According to transition-state theory on r2SCAN+rVV10 (no better than guessing on published processes), the initial uptake of tricarbonyl(1,3-cyclohexadiene)ruthenium with no inhibitor on bare Mo(110) vs. a-SiO2 (4.1 OH/nm²) (precursor at 10 Pa) (remark: this method missed its lab check on sticking probabilities; first steps on ideal surfaces, not a film's selectivity; one patch of a glass that a learned potential made; the limits are for a further step that takes 1 s or no time; the slab has a lower form; this approach missed its lab check on selectivity; uptake on Mo(110) may be too high; uptake on SiO2 may be too low) has a log10 uptake-rate ratio, Mo(110) over SiO2, at 150 °C (lower bound) of 4.6, a log10 uptake-rate ratio, Mo(110) over SiO2, at 250 °C (lower bound) of 4.8, a log10 uptake-rate ratio, Mo(110) over SiO2, at 350 °C (lower bound) of 4.9, an upper bound of log_10(r_Mo(110)/r_SiO2), r = uptake rate, at 150 °C of 12.4, an upper bound of log_10(r_Mo(110)/r_SiO2), r = uptake rate, at 250 °C of 13.5 and an upper bound of log_10(r_Mo(110)/r_SiO2), r = uptake rate, at 350 °C of 12.0.